Mo2CoB2 (Immm, No. 71), biaxially strained by +0.5% in the (001) plane / PBEsol / mean density of states in a window of roughly ±0.2 eV centred on EF 0.528 states/eV per atom / E_strain 1.026 meV/atom / mean in-plane normal stress in the tension-positive convention 3.281 GPa
V3Ta5 (P4/mmm, No. 123) / HSE06 / bulk modulus K 200 GPa
Pb2SnSTeSe (Imm2) / LDA (remark: without LO-TO splitting) / highest phonon wavenumber at q = 0 (without LO–TO splitting) 175 1/cm
ScKTe2 (P-3m1, No. 164), same cell size and shape as ScAgTe2 / GW (G₀W₀@r2SCAN) / calculated smallest direct gap 2.235 eV
VGe2 (Fddd) / MGGAC / mean density of states in a window of roughly ±0.2 eV centred on EF 0.597 states/eV per atom
Ba2LaTaO6 (C2/m, No. 12), 5 GPa / PBEsol / average volume per atom 15.3 Å^3/atom
RbNaS (F-43m, No. 216) / DD-RSH-CAM / calculated smallest direct gap 4.355 eV
rutile GeO2 (P42/mnm, No. 136) / SCAN / calculated smallest direct gap 2.294 eV; vs observed: band gap = 4.6 eV (rutile)
Zr3MoRu2 (P4/mmm, No. 123) / PBEsol (remark: without LO-TO splitting) / highest phonon wavenumber at q = 0 (without LO–TO splitting) 261 1/cm
ScSF (P4/nmm, No. 129) / optB88-vdW / calculated band-gap energy 0.78 eV
Ta2Ru2CN3 (Pmm2, No. 25) / PBEsol / average volume per atom 10.1 Å^3/atom
BaCuInSn2 (Imm2, No. 44), same cell size and shape as BaPtInSn2 / PBEsol / mean density of states in a window of roughly ±0.2 eV centred on EF 0.301 states/eV per atom / Drude ħω_p (rms average over x, y and z) 3.961 eV / ρ × λ (directional average) 23.66 10⁻¹⁶ Ω m²
KTlH2Br4 (I422) / HSE06 / calculated smallest direct gap 4.664 eV / direction-averaged hole mass mh (harmonic mean) 0.725 m₀
InS (Fmm2, No. 42) / SevenNet-l3i5+D3(BJ) (machine-learned potential) / lowest optical-branch frequency at the BZ center (negative for an imaginary mode) 29.71 1/cm
MgZrIrIn (F-43m), +1.5% biaxial strain in the (001) plane / r2SCAN / average volume per atom 18.1 Å^3/atom
MgBe7S5Se3 (P3m1, No. 156) / r2SCAN / D_calc 3.064 g/cm^3 / average nearest-neighbor distance 2.154 Å / lattice parameter a 3.582 Å / c-axis lattice parameter 23.64 Å / Mg-site bond length averaged over the 4 nearest neighbours 2.362 Å